{"formula": "hexagonal TiNbN2", "sg": "P-6, no. 174", "xc": "SevenNet-l3i5 (machine-learned potential)", "second-order elastic constant C44 [GPa]": 111.1}
{"formula": "hexagonal CuLi4AsF3", "sg": "P6/mmm, no. 191", "xc": "PET-MAD-S 1.6 (machine-learned potential)", "second-order elastic constant C44 [GPa]": 9.00}
{"formula": "rhombohedral Ga7P4As3", "sg": "R3m, no. 160", "xc": "PET-OMat-S (machine-learned potential)", "second-order elastic constant C44 [GPa]": 38.84, "ν (Hill average)": 0.233, "empirically estimated Vickers hardness [GPa]": 6.589, "longitudinal acoustic velocity (polycrystalline average) [km s⁻¹]": 5.280, "speed of sound (shear waves, polycrystal) [km s⁻¹]": 3.116, "elastic-constant Debye temperature T_D [K]": 366.4}
{"formula": "tetragonal ZnCdCa2Se4", "sg": "P4/mmm, no. 123", "xc": "SevenNet-l3i5 (machine-learned potential)", "second-order elastic constant C44 [GPa]": 22.47, "ν (Hill average)": 0.290, "longitudinal acoustic velocity (polycrystalline average) [km s⁻¹]": 4.293, "speed of sound (shear waves, polycrystal) [km s⁻¹]": 2.334, "elastic-constant Debye temperature T_D [K]": 267.1}
{"formula": "InGaAlN3", "sg": "P3m1", "xc": "SevenNet-l3i5 (machine-learned potential)", "second-order elastic constant C44 [GPa]": 63.68}
{"formula": "trigonal AlGaP2", "sg": "P3m1, no. 156", "xc": "PET-MAD-S 1.6+D3(BJ) (machine-learned potential)", "second-order elastic constant C44 [GPa]": 40.58, "ν (Hill average)": 0.252, "empirically estimated Vickers hardness [GPa]": 7.463, "longitudinal acoustic velocity (polycrystalline average) [km s⁻¹]": 6.754, "speed of sound (shear waves, polycrystal) [km s⁻¹]": 3.888, "elastic-constant Debye temperature T_D [K]": 472.4}
{"formula": "Ag", "xc": "DFT-PBEsol", "second-order elastic constant C44 [GPa]": 53.03, "ν (Hill average)": 0.368, "longitudinal acoustic velocity (polycrystalline average) [km s⁻¹]": 3.931, "speed of sound (shear waves, polycrystal) [km s⁻¹]": 1.796, "elastic-constant Debye temperature T_D [K]": 236.0, "experiment": "C44 = 46 GPa (single crystal, 300 K), Poisson's ratio = 0.37 (fcc), longitudinal speed of sound = 3.6 km/s (approximate), transverse speed of sound = 1610 m/s (298 K), Debye temperature = 225 K (fcc)"}
{"formula": "tetragonal Hg3SSe2", "sg": "I-4m2, no. 119", "case": "lattice parameters set to Cd3SSe2 values", "xc": "DFT-PBEsol", "second-order elastic constant C44 [GPa]": 19.95, "ν (Hill average)": 0.401, "longitudinal acoustic velocity (polycrystalline average) [km s⁻¹]": 3.138, "speed of sound (shear waves, polycrystal) [km s⁻¹]": 1.276, "elastic-constant Debye temperature T_D [K]": 143.3}
{"formula": "tetragonal CdPtSeTe", "sg": "P4/mmm, no. 123", "xc": "PET-OMAD-S (machine-learned potential)", "second-order elastic constant C44 [GPa]": 12.50, "ν (Hill average)": 0.368, "longitudinal acoustic velocity (polycrystalline average) [km s⁻¹]": 3.699, "speed of sound (shear waves, polycrystal) [km s⁻¹]": 1.690, "elastic-constant Debye temperature T_D [K]": 203.4}
{"formula": "α-Si3N4", "sg": "P31c", "xc": "MACE-MPA-0 (machine-learned potential)", "second-order elastic constant C44 [GPa]": 124.3}
{"formula": "Bi3Te2Se", "sg": "P-3m1", "xc": "PBE+D3(BJ)", "second-order elastic constant C44 [GPa]": 35.20}
{"formula": "Pt3Zn", "sg": "Pm-3m", "case": "on the lattice of Pt3Sn", "xc": "DFT-PBE", "second-order elastic constant C44 [GPa]": 49.81, "ν (Hill average)": 0.341, "longitudinal acoustic velocity (polycrystalline average) [km s⁻¹]": 3.217, "speed of sound (shear waves, polycrystal) [km s⁻¹]": 1.580, "elastic-constant Debye temperature T_D [K]": 205.5}
{"formula": "rhombohedral TaSiC2", "sg": "R3m, no. 160", "xc": "PET-OMAD-S (machine-learned potential)", "second-order elastic constant C44 [GPa]": 56.04, "ν (Hill average)": 0.311, "longitudinal acoustic velocity (polycrystalline average) [km s⁻¹]": 6.381, "speed of sound (shear waves, polycrystal) [km s⁻¹]": 3.339, "elastic-constant Debye temperature T_D [K]": 483.2}
{"formula": "tetragonal Hg4KAs3", "sg": "P4/mmm, no. 123", "xc": "PET-OMat-S (machine-learned potential)", "remark": "doubtful: it relaxed to a cell whose proportions differ from the given one's by over 8%", "second-order elastic constant C44 [GPa]": 6.25, "ν (Hill average)": 0.424, "longitudinal acoustic velocity (polycrystalline average) [km s⁻¹]": 2.253, "speed of sound (shear waves, polycrystal) [km s⁻¹]": 0.816, "elastic-constant Debye temperature T_D [K]": 91.69}
{"formula": "trigonal MnHgSSe", "sg": "P3m1, no. 156", "xc": "MACE-MPA-0 (machine-learned potential)", "remark": "not the ground state", "second-order elastic constant C44 [GPa]": 9.07, "ν (Hill average)": 0.389, "longitudinal acoustic velocity (polycrystalline average) [km s⁻¹]": 3.175, "speed of sound (shear waves, polycrystal) [km s⁻¹]": 1.352, "elastic-constant Debye temperature T_D [K]": 152.2}
{"formula": "trigonal VMoC", "sg": "P3m1, no. 156", "xc": "PET-OMat-S (machine-learned potential)", "second-order elastic constant C44 [GPa]": 84.03, "ν (Hill average)": 0.288, "longitudinal acoustic velocity (polycrystalline average) [km s⁻¹]": 7.214, "speed of sound (shear waves, polycrystal) [km s⁻¹]": 3.934, "elastic-constant Debye temperature T_D [K]": 574.3}
{"formula": "Ag2TaNbO6", "sg": "R-3", "xc": "SevenNet-l3i5 (machine-learned potential)", "second-order elastic constant C44 [GPa]": 59.32, "ν (Hill average)": 0.339, "longitudinal acoustic velocity (polycrystalline average) [km s⁻¹]": 5.659, "speed of sound (shear waves, polycrystal) [km s⁻¹]": 2.790, "elastic-constant Debye temperature T_D [K]": 401.1}
{"formula": "Sc3In2N5", "sg": "I4/mmm", "xc": "PET-MAD-S 1.6 (machine-learned potential)", "second-order elastic constant C44 [GPa]": 143.1, "ν (Hill average)": 0.225, "longitudinal acoustic velocity (polycrystalline average) [km s⁻¹]": 7.748, "speed of sound (shear waves, polycrystal) [km s⁻¹]": 4.615, "elastic-constant Debye temperature T_D [K]": 668.0}
{"formula": "trigonal TiAl2PbO6", "sg": "P-3m1, no. 164", "xc": "SevenNet-l3i5 (machine-learned potential)", "second-order elastic constant C44 [GPa]": 78.32}
{"formula": "Cr2WMoN4", "sg": "P3m1", "xc": "SevenNet-l3i5 (machine-learned potential)", "second-order elastic constant C44 [GPa]": 46.66, "ν (Hill average)": 0.368, "longitudinal acoustic velocity (polycrystalline average) [km s⁻¹]": 6.817, "speed of sound (shear waves, polycrystal) [km s⁻¹]": 3.114, "elastic-constant Debye temperature T_D [K]": 495.9}
{"formula": "trigonal MoNbHf2N4", "sg": "P3m1, no. 156", "xc": "PET-OMat-S (machine-learned potential)", "second-order elastic constant C44 [GPa]": 146.3, "ν (Hill average)": 0.275, "longitudinal acoustic velocity (polycrystalline average) [km s⁻¹]": 6.430, "speed of sound (shear waves, polycrystal) [km s⁻¹]": 3.583, "elastic-constant Debye temperature T_D [K]": 528.0}
{"formula": "rhombohedral LuCsCl4", "sg": "R-3m, no. 166", "xc": "SevenNet-l3i5 (machine-learned potential)", "second-order elastic constant C44 [GPa]": 12.99}
{"formula": "L12 PdCu3", "sg": "Pm-3m", "xc": "DFT-PBE", "second-order elastic constant C44 [GPa]": 70.41, "ν (Hill average)": 0.349, "longitudinal acoustic velocity (polycrystalline average) [km s⁻¹]": 4.701, "speed of sound (shear waves, polycrystal) [km s⁻¹]": 2.263, "elastic-constant Debye temperature T_D [K]": 323.8, "experiment": "PdCu3 (disordered fcc (A1), Fm-3m): Debye temperature = 323 K (calorimetric)"}
{"formula": "trigonal AlGaIn2Sb4", "sg": "P3m1, no. 156", "xc": "PET-MAD-S 1.6 (machine-learned potential)", "second-order elastic constant C44 [GPa]": 19.38}
{"formula": "W", "xc": "r2SCAN+rVV10", "second-order elastic constant C44 [GPa]": 156.4, "experiment": "C44 = 151.4 GPa (bcc, single crystal, 298 K)"}
{"formula": "rhombohedral VLi7O6", "sg": "R3, no. 146", "xc": "PET-OMat-S (machine-learned potential)", "second-order elastic constant C44 [GPa]": 72.06, "ν (Hill average)": 0.248, "longitudinal acoustic velocity (polycrystalline average) [km s⁻¹]": 8.047, "speed of sound (shear waves, polycrystal) [km s⁻¹]": 4.657, "elastic-constant Debye temperature T_D [K]": 744.1}
{"formula": "CaTiCo10", "sg": "P6/mmm", "xc": "PET-OMat-S (machine-learned potential)", "second-order elastic constant C44 [GPa]": 48.24, "ν (Hill average)": 0.397}
{"formula": "CuPt-ordered In2PAs", "sg": "R3m", "xc": "GFN1-xTB (tight binding)", "second-order elastic constant C44 [GPa]": 16.78, "ν (Hill average)": 0.356, "empirically estimated Vickers hardness [GPa]": 2.900, "longitudinal acoustic velocity (polycrystalline average) [km s⁻¹]": 4.095, "speed of sound (shear waves, polycrystal) [km s⁻¹]": 1.938, "elastic-constant Debye temperature T_D [K]": 215.8}
{"formula": "Sc2LuAlO6", "sg": "P-6m2", "xc": "SevenNet-0 (machine-learned potential)", "second-order elastic constant C44 [GPa]": 78.40, "ν (Hill average)": 0.321, "longitudinal acoustic velocity (polycrystalline average) [km s⁻¹]": 6.950, "speed of sound (shear waves, polycrystal) [km s⁻¹]": 3.571, "elastic-constant Debye temperature T_D [K]": 518.2}
{"formula": "trigonal AlGaInAs3", "sg": "P3m1, no. 156", "xc": "GFN1-xTB (tight binding)", "second-order elastic constant C44 [GPa]": 13.86, "ν (Hill average)": 0.361, "empirically estimated Vickers hardness [GPa]": 2.779, "longitudinal acoustic velocity (polycrystalline average) [km s⁻¹]": 4.090, "speed of sound (shear waves, polycrystal) [km s⁻¹]": 1.906, "elastic-constant Debye temperature T_D [K]": 222.0}
{"formula": "rocksalt HfN", "sg": "Fm-3m, no. 225", "xc": "DFT (r2SCAN)", "second-order elastic constant C44 [GPa]": 127.2, "ν (Hill average)": 0.259, "longitudinal acoustic velocity (polycrystalline average) [km s⁻¹]": 6.092, "speed of sound (shear waves, polycrystal) [km s⁻¹]": 3.477, "elastic-constant Debye temperature T_D [K]": 510.0, "experiment": "C44 = 150 GPa (rock salt), Poisson's ratio = 0.25 (cubic), Debye temperature = 421 K (B1, calorimetric, computed per mole of metal atoms only, low-temperature specific heat)"}
{"formula": "InGaB2N4", "sg": "P-42m", "xc": "SevenNet-l3i5+D3(BJ) (machine-learned potential)", "second-order elastic constant C44 [GPa]": 112.2}